Simulation summary

1. lone iridium adatom at an A step on Ir(111) whose edge has silver in every second site: r2SCAN+rVV10 (remark: the adatom is metastable, as it's lower once it enters or rearranges the surface; the added element's arrangement is assumed) distance to the nearest Ir atom (at the step's foot) 2.51 Å, Bader charge (at the step's foot) -0.10 e, magnitude of its Hirshfeld spin moment (at the step's foot) 0.39 μB